DFT results

When Re2TaS3Se3 (space group Cm, #8) is calculated with N12, the density of states within about 0.2 eV of the Fermi level is 0.438 states/eV per atom.

When Ga2Ru3V3 (space group R3m, #160) is calculated with r2SCAN, the formation energy is -0.44 eV per atom.

We ran r2SCAN on PbSn3Au2 (space group P-4m2, #115) and found that its density is 10.17 g/cm³ and its mean distance to the nearest neighbour is 2.918 Å.

When ordered Mg0.25Hg0.25Zn0.5Te0.25Se0.75 (space group Cm, #8) is calculated with r2SCAN, the electron effective mass is 0.13 electron masses.

When GaCu4Y5 (space group P4/mmm, #123) (under uniaxial strain of -1.2% in the [001] direction) is calculated with r2SCAN, the density of states within about 0.2 eV of the Fermi level is 0.563 states/eV per atom and the uniaxial stress, positive in tension is -1.308 GPa.

When VAg2LiS3Se (space group Cm, #8) is calculated with HSE06, the volume is 27.7 Å³ per atom.

We ran MACE-MPA-0+D3(BJ) (machine-learned potential) on C12H10Br2CdN2O4 (space group P-1, #2) (remark: doubtful: it relaxed to a cell whose proportions differ from the given one's by over 8%) and found that its bulk modulus is 20 GPa.

When TaRu2Al5 (space group I4/mmm) is calculated with AM05, the density of states within about 0.2 eV of the Fermi level is 0.625 states/eV per atom.

When CuAuSn (space group I4/mmm) (+1% biaxial strain in the (001) plane) is calculated with HSE06, the volume is 18.5 Å³ per atom.

We ran r²SCAN+rVV10 on PbH3Cl (space group Cmc21, #36) and found that its hole mass (harmonic mean over directions) is 1.704 m_e.

We ran r2SCAN on AlTa5C2 (space group P-6m2, #187) and found that its density of states within about 0.2 eV of the Fermi level is 0.515 states/eV per atom.

We ran HSE06 on Al6N5As (space group R3, #146) and found that its lattice constant a is 5.629 Å, its lattice constant c is 15.66 Å, its density is 3.557 g/cm³, its mean distance to the nearest neighbour is 1.943 Å, its shortest distance from As to its first shell of neighbours is 2.282 Å and its longest distance from As to its first shell of neighbours is 2.290 Å.